Calculated properties

Crystal; Symmetry; System; Functional; Remark; Result
orthorhombic Rh₂Si; Pnma, #62; hop of a host Si atom into an adjacent Si vacancy, migration path of 3.46 Å, initial-to-final site vector (-0.5, 0, -0.29) in crystal coordinates; r2SCAN + a wind-force scattering model; "this method missed its lab check; its sign is often wrong in transition metals"; "electromigration wind-force coefficient K, Z*_wind × ρ, with j parallel to the jump vector (negative = force in the direction of electron flow) 148 uOhm cm; product of wind effective charge and resistivity, K = ρZ*_wind, current along the a axis (negative if the atom is pushed with the electrons) 148 uOhm cm; product of resistivity and wind effective charge number, K, current along the c axis (negative if the atom is pushed with the electrons) 147 uOhm cm"
LuSi; Cmcm; jump of one host Si atom into a neighboring Si vacancy, 4.13 Å jump with fractional vector -1, 0, 0; RPBE + a wind-force scattering model; "the same calculation in r2SCAN missed its lab check; its sign is often wrong in transition metals"; electromigration wind-force coefficient K, Z*_wind × ρ, with j parallel to the jump vector (negative = force in the direction of electron flow) -224 uOhm cm
Al3V; I4/mmm; jump of one host Al atom into a neighboring Al vacancy, 2.65 Å jump with fractional vector -0.5, 0.5, 0, from the 4d Al site to an equivalent one, D022 structure; r2SCAN + a wind-force scattering model; "this method missed its lab check; the scattering model may not suit this case; may be far off, as the crystal has few carriers; its sign is often wrong in transition metals"; electromigration wind-force coefficient K, Z*_wind × ρ, with j parallel to the jump vector (negative = force in the direction of electron flow) -165 uOhm cm
tetragonal ditantalum silicide; I4/mcm, #140; hop of a host Ta atom into an adjacent Ta vacancy, migration path of 2.94 Å, initial-to-final site vector (-0.17, 0.17, 0.5) in crystal coordinates; RPBE + a wind-force scattering model; "the same calculation in r2SCAN missed its lab check; the calculated sign isn't robust; its sign is often wrong in transition metals"; electromigration wind-force coefficient K, Z*_wind × ρ, with j parallel to the jump vector (negative = force in the direction of electron flow) 8 uOhm cm
Al; Fm-3m; jump of one solute Co atom into a neighboring Al vacancy, 2.83 Å jump with fractional vector 0, 0.5, 0.5; PBEsol + a wind-force scattering model; "the same calculation in r2SCAN missed its lab check; the functionals differ widely"; electromigration wind-force coefficient K, Z*_wind × ρ, with j parallel to the jump vector (negative = force in the direction of electron flow) -663 uOhm cm
cubic metallic silver; Fm-3m, #225; migration of a substitutional Ni impurity atom into a neighboring V_Ag, migration path of 2.9 Å, initial-to-final site vector (0, 0.5, 0.5) in crystal coordinates; RPBE + a wind-force scattering model; "the same calculation in r2SCAN missed its lab check; not relaxed in its magnetic state"; electromigration wind-force coefficient K, Z*_wind × ρ, with j parallel to the jump vector (negative = force in the direction of electron flow) -201 uOhm cm
cubic trinickel silicide; Pm-3m, #221; hop of a host Si atom into an adjacent Si vacancy, migration path of 3.46 Å, initial-to-final site vector (1, 0, 0) in crystal coordinates; RPBE + a wind-force scattering model; "the same calculation in r2SCAN missed its lab check; may be far off, as the crystal has few carriers; not relaxed in its magnetic state; the calculated sign isn't robust; its sign is often wrong in transition metals"; electromigration wind-force coefficient K, Z*_wind × ρ, with j parallel to the jump vector (negative = force in the direction of electron flow) 54 uOhm cm
cubic wolfram; Im-3m, #229; hop of a host W atom into an adjacent W vacancy, migration path of 2.74 Å, initial-to-final site vector (0.5, 0.5, 0.5) in crystal coordinates; RPBE + a wind-force scattering model; "the same calculation in r2SCAN missed its lab check; the calculated sign isn't robust; its sign is often wrong in transition metals"; electromigration wind-force coefficient K, Z*_wind × ρ, with j parallel to the jump vector (negative = force in the direction of electron flow) 47 uOhm cm
trigonal Pd₂Al₃; P-3m1, #164; hop of a host Pd atom into an adjacent Pd vacancy, migration path of 4.3 Å, initial-to-final site vector (0.33, 0.67, 0.69) in crystal coordinates; r2SCAN + a wind-force scattering model; "this method missed its lab check; its sign is often wrong in transition metals; the jump passes through an intermediate minimum"; "electromigration wind-force coefficient K, Z*_wind × ρ, with j parallel to the jump vector (negative = force in the direction of electron flow) -244 uOhm cm; product of resistivity and wind effective charge number, K, current along the c axis (negative if the atom is pushed with the electrons) -200 uOhm cm; electron-wind coefficient K, wind effective charge times resistivity, for current perpendicular to c (negative for a force along the electron flow) -336 uOhm cm"
orthorhombic rhodium monosilicide; Pnma, #62; hop of a host Si atom into an adjacent Si vacancy, migration path of 3.71 Å, initial-to-final site vector (-0.5, 0, -0.39) in crystal coordinates; LAK + a wind-force scattering model; "the same calculation in r2SCAN missed its lab check; may be far off, as the crystal has few carriers; the calculated sign isn't robust; its sign is often wrong in transition metals"; electromigration wind-force coefficient K, Z*_wind × ρ, with j parallel to the jump vector (negative = force in the direction of electron flow) -72 uOhm cm
hexagonal elemental ruthenium; P6₃/mmc, #194; migration of a substitutional Sb impurity atom into a neighboring V_Ru, migration path of 2.7 Å, initial-to-final site vector (1, 1, 0) in crystal coordinates; PBEsol + a wind-force scattering model; "the same calculation in r2SCAN missed its lab check; its sign is often wrong in transition metals"; electromigration wind-force coefficient K, Z*_wind × ρ, with j parallel to the jump vector (negative = force in the direction of electron flow) 107 uOhm cm
cubic copper; Fm-3m, #225; vacancy-mediated jump of one V solute atom into an adjacent vacant Cu site, migration path of 2.53 Å, initial-to-final site vector (0, 0.5, 0.5) in crystal coordinates; PBEsol + a wind-force scattering model; "the same calculation in r2SCAN missed its lab check; the functionals differ widely; not relaxed in its magnetic state"; electromigration wind-force coefficient K, Z*_wind × ρ, with j parallel to the jump vector (negative = force in the direction of electron flow) -555 uOhm cm
cubic iridium; Fm-3m, #225; migration of a substitutional Pd impurity atom into a neighboring V_Ir, migration path of 2.72 Å, initial-to-final site vector (0, 0.5, 0.5) in crystal coordinates; PBEsol + a wind-force scattering model; "the same calculation in r2SCAN missed its lab check; the calculated sign isn't robust; its sign is often wrong in transition metals"; electromigration wind-force coefficient K, Z*_wind × ρ, with j parallel to the jump vector (negative = force in the direction of electron flow) -8 uOhm cm
cubic elemental tantalum; Im-3m, #229; migration of a substitutional Cu impurity atom into a neighboring V_Ta, migration path of 2.86 Å, initial-to-final site vector (0.5, 0.5, 0.5) in crystal coordinates; PBEsol + a wind-force scattering model; "the same calculation in r2SCAN missed its lab check; its sign is often wrong in transition metals"; electromigration wind-force coefficient K, Z*_wind × ρ, with j parallel to the jump vector (negative = force in the direction of electron flow) 55 uOhm cm
orthorhombic Cu₃Al; Pmmn, #59; hop of a host Cu atom into an adjacent Cu vacancy, Cu(2b) → Cu(4e), jump distance 2.57 Å, fractional vector (0, -0.25, 0.5), cell setting with a < b; r2SCAN + a wind-force scattering model; this method missed its lab check; "electromigration wind-force coefficient K, Z*_wind × ρ, with j parallel to the jump vector (negative = force in the direction of electron flow) -128 uOhm cm; effective wind charge number times resistivity, K, current along the b axis (negative if the atom is pushed with the electrons) -144 uOhm cm; product of resistivity and wind effective charge number, K, current along the c axis (negative if the atom is pushed with the electrons) -123 uOhm cm"
cubic Al₂Sc; Fd-3m, #227; hop of a host Sc atom into an adjacent Sc vacancy, migration path of 3.27 Å, initial-to-final site vector (0.25, 0.25, 0.25) in crystal coordinates; r2SCAN + a wind-force scattering model; "this method missed its lab check; its sign is often wrong in transition metals"; electromigration wind-force coefficient K, Z*_wind × ρ, with j parallel to the jump vector (negative = force in the direction of electron flow) -300 uOhm cm
LaSi2; I41/amd; jump of one host Si atom into a neighboring Si vacancy, 2.44 Å jump with fractional vector -0.5, 0, 0.08; RPBE + a wind-force scattering model; "the same calculation in r2SCAN missed its lab check; may not be converged; its sign is often wrong in transition metals"; electromigration wind-force coefficient K, Z*_wind × ρ, with j parallel to the jump vector (negative = force in the direction of electron flow) -242 uOhm cm
hexagonal Al₅W; P6₃22, #182; hop of a host Al atom into an adjacent Al vacancy, initial site 2d (Al), final site 6g (Al), separation 2.74 Å, jump vector (0, -0.33, 0.25) in units of the lattice vectors; r2SCAN + a wind-force scattering model; "this method missed its lab check; the calculated sign isn't robust; its sign is often wrong in transition metals"; "electromigration wind-force coefficient K, Z*_wind × ρ, with j parallel to the jump vector (negative = force in the direction of electron flow) 1 uOhm cm; product of resistivity and wind effective charge number, K, current along the c axis (negative if the atom is pushed with the electrons) 10 uOhm cm; electron-wind coefficient K, wind effective charge times resistivity, for current perpendicular to c (negative for a force along the electron flow) -14 uOhm cm"
orthorhombic Ru₂Si; Pnma, #62; hop of a host Si atom into an adjacent Si vacancy, migration path of 3.47 Å, initial-to-final site vector (-0.5, 0, -0.3) in crystal coordinates; PBEsol + a wind-force scattering model; "the same calculation in r2SCAN missed its lab check; its sign is often wrong in transition metals"; electromigration wind-force coefficient K, Z*_wind × ρ, with j parallel to the jump vector (negative = force in the direction of electron flow) 138 uOhm cm
cubic rhodium aluminide; Pm-3m, #221; hop of a host Rh atom into an adjacent Rh vacancy, migration path of 2.98 Å, initial-to-final site vector (1, 0, 0) in crystal coordinates; PBEsol + a wind-force scattering model; "the same calculation in r2SCAN missed its lab check; the scattering model may not suit this case; its sign is often wrong in transition metals"; electromigration wind-force coefficient K, Z*_wind × ρ, with j parallel to the jump vector (negative = force in the direction of electron flow) 78 uOhm cm
orthorhombic hafnium monosilicide; Pnma, #62; hop of a host Si atom into an adjacent Si vacancy, migration path of 2.45 Å, initial-to-final site vector (-0.09, 0.5, 0.28) in crystal coordinates; LAK + a wind-force scattering model; "the same calculation in r2SCAN missed its lab check; its sign is often wrong in transition metals"; electromigration wind-force coefficient K, Z*_wind × ρ, with j parallel to the jump vector (negative = force in the direction of electron flow) -109 uOhm cm
cubic elemental rhodium; Fm-3m, #225; migration of a substitutional Sn impurity atom into a neighboring V_Rh, migration path of 2.69 Å, initial-to-final site vector (0, 0.5, 0.5) in crystal coordinates; RPBE + a wind-force scattering model; "the same calculation in r2SCAN missed its lab check; its sign is often wrong in transition metals"; electromigration wind-force coefficient K, Z*_wind × ρ, with j parallel to the jump vector (negative = force in the direction of electron flow) 67 uOhm cm
TiSi2; Fddd; jump of one host Si atom into a neighboring Si vacancy, 2.67 Å jump with fractional vector 0, 0.32, 0, with a the shortest axis and c the longest; RPBE + a wind-force scattering model; "the same calculation in r2SCAN missed its lab check; its sign is often wrong in transition metals"; electromigration wind-force coefficient K, Z*_wind × ρ, with j parallel to the jump vector (negative = force in the direction of electron flow) -100 uOhm cm
Hf2Si; I4/mcm; jump of one host Hf atom into a neighboring Hf vacancy, 3.11 Å jump with fractional vector 0.19, -0.19, -0.5; RPBE + a wind-force scattering model; "the same calculation in r2SCAN missed its lab check; its sign is often wrong in transition metals"; electromigration wind-force coefficient K, Z*_wind × ρ, with j parallel to the jump vector (negative = force in the direction of electron flow) 423 uOhm cm